## Li2IrSn (space group F-43m)
anisotropic Eliashberg theory in PBEsol results
superconducting temperature by anisotropic Eliashberg theory: 0.0 K

## Mn13ZnSi21P (space group No. 5)
r²SCAN results
largest atomic moment: 1.03 μB
magnetisation: 0.00 T